HSE06 hybrid DFT predicts that rhombohedral SnSiS3 (No. 161) (remark: doubtful: it includes the strain energy of another functional's geometry) has a heat of formation of -0.38 eV/atom.
vdW-DF-C09 gives the (11-20) surface of Ir2RhCo3 (P3m1) (3.9 Å film) a work function Φ of 4.49 eV.
r2SCAN meta-GGA gives the (100) surface of Pt4Cu3Sn (I4/mmm) (10.0 Å film) a calculated VBM–CBM gap of 0.00 eV.
DFT (PBEsol) gives a neutral vacant Cd site (VCd) in tetragonal RaCd2P2 (No. 139) (relative to the pure elements, supercell of 25 atoms) a defect formation energy of 1.39 eV.
DFT (PBEsol) gives orthorhombic SrSc2S4 (No. 63) a hole eff. mass (directional harmonic avg.) of 0.572 m₀.
r2SCAN meta-GGA gives a (11-20)-oriented film of CaNbB4 (thickness of about 8 Å, with substitution of the outermost Ca by Ba) an average DOS within approximately ±0.2 eV of the Fermi level of 0.364 states/eV per atom.
r2SCAN meta-GGA gives neutral antisite Ga on the Ca sublattice (GaCa) in tetragonal Ca2ZnGa7 (No. 115) (supercell size: 30 atoms) an average outward relaxation of the first-neighbor shell around the defect of -0.011 Å and a greatest distance moved by any host atom of 0.039 Å.
HSE06+D3 gives a two-dimensional structure of monoclinic HfZrSe3Te (No. 12) (number of layers: 2) an average nearest-neighbour interatomic distance of 2.701 Å, a z_max − z_min of the atomic positions of 10.27 Å and an avg. interlayer spacing of 6.550 Å.
HSE06 hybrid DFT gives BaMgPH (P3m1) a lattice constant a of 4.406 Å, a unit-cell edge length c of 5.016 Å, a crystal density of 3.813 g/cc, an average nearest-neighbour interatomic distance of 2.255 Å and an avg. distance from P to its 3 NNs of 2.569 Å.
HSE06 hybrid DFT gives vanadium incorporated on the Ir sublattice in rutile-type iridium(IV) oxide (1 out of 8) (remark: doubtful: it includes the strain energy of another functional's geometry) a substitution energy E_sub of -5.95 eV.
SevenNet-0 (machine-learned potential) gives monoclinic Ti2AsPSe8 (No. 12) (remark: doubtful: it includes the strain energy of another functional's geometry) a mixing energy relative to TiAsSe4 and TiPSe4 in the P2/m structure of 1.675 meV atom⁻¹.
rev-vdW-DF2 gives orthorhombic Mg3PdGa (No. 59) an average DOS within approximately ±0.4 eV of the Fermi level of 0.343 states/eV per atom.
DFT (PBEsol) predicts that monoclinic In5Sn6(110) (No. 12) (5.4 Å thick layer) has an average DOS within approximately ±0.2 eV of the Fermi level of 0.510 states/eV per atom.
r2SCAN meta-GGA predicts that monoclinic Ti3Sn2N5(100) (No. 12) (15.0 Å thick layer) has an average DOS within approximately ±0.2 eV of the Fermi level of 0.185 states/eV per atom.
M06-SX predicts that a neutral Se vacancy (site 3 of 4) in KCr5Se8 (C2/m) (28-atom cell) has a calculated largest gap near EF of 0.419 eV, a calculated HOMO-LUMO gap of 0.237 eV, a net μ_spin per cell of 32 μ_B and a largest on-site spin moment of 3.724 μ_B.
HSE06 hybrid DFT gives a (110) film of Ti2MoMn3 (about 8 Å thick, with Co for the outermost Mn) a work function Φ of 4.49 eV.
r²SCAN+D3(BJ) predicts that Bi incorporated on the Pt sublattice (BiPt) in 1T-platinum(IV) selenide (No. 164) (1 out of 9) has a substitution energy E_sub of 1.39 eV.
HISS predicts that orthorhombic ZrNb2Co4Ge4 (No. 71) has a calculated VBM–CBM gap of 0.00 eV.
HSE06 hybrid DFT gives CrMnRh6 (P-6m2) an average DOS within approximately ±0.4 eV of the Fermi level of 0.847 states/eV per atom, a degree of spin polarisation around EF of 33.82 % and a largest on-site spin moment of 4.285 μ_B.
Stillinger-Weber (force field) gives CdHg2Zn2Te5 (I-4m2) a bulk modulus K of 46 GPa.
BEEF-vdW gives orthorhombic Hf10MoWCu4 (No. 65) (remark: doubtful: it includes the strain energy of another functional's geometry) a heat of formation of 0.02 eV/atom.
r2SCAN meta-GGA predicts that a neutral C interstitial defect (C_{i}) in tetragonal Rh2ZnIn5 (No. 84) (supercell size: 32 atoms) has a greatest distance moved by any host atom of 0.658 Å.
rVV10 gives NbSn2Se2S4 (C2/m) an average DOS within approximately ±0.4 eV of the Fermi level of 0.360 states/eV per atom and a mixing energy relative to NbSn2S6 and NbSn2Se6 in the C2/m structure of 9.485 meV atom⁻¹.
HISS predicts that the (110) surface of SrMg2CrN4 (Pmn21) (8.8 Å film) has an IP of 3.56 eV.
r2SCAN meta-GGA predicts that In incorporated on the Zn sublattice (InZn) in tetragonal Sc2Cu2Zn (No. 127) (1 out of 6) has a substitution energy E_sub of -0.82 eV.
HISS predicts that tetragonal Ag17PdZn2Al4 (No. 107) has an average DOS within approximately ±0.4 eV of the Fermi level of 0.251 states/eV per atom.
DFT (PBEsol) predicts that orthorhombic ordered In0.5Ga0.5P (No. 65) has a θD from the mean sound velocity of 304.6 K.
HSE06 hybrid DFT predicts that a neutral Se vacancy (next to 2 Sn and 1 Ti) in a sheet of TiSnS3Se (36-atom cell) has a calculated largest gap near EF of 1.071 eV, a calculated HOMO-LUMO gap of 1.071 eV, a net μ_spin per cell of 2 μ_B and a largest on-site spin moment of 0.630 μ_B.
optB86b-vdW predicts that neutral interstitial P (P_{i}) in tetragonal Y2RuNi3P4 (No. 115) (supercell size: 30 atoms) has an average DOS within approximately ±0.4 eV of the Fermi level of 0.433 states/eV per atom.
r2SCAN meta-GGA predicts that orthorhombic HfSi2C3(100) (No. 44) (9.6 Å thick layer) has a γ_surf of 2.04 J/m2.
MS-PBEl predicts that tetragonal NiCu2Al(100) (No. 119) (9.1 Å thick layer) has a work function Φ of 4.47 eV.
SevenNet-0 (machine-learned potential) predicts that monoclinic Y4ScGa3C4O4 (No. 6) has a heat of formation of -1.46 eV/atom.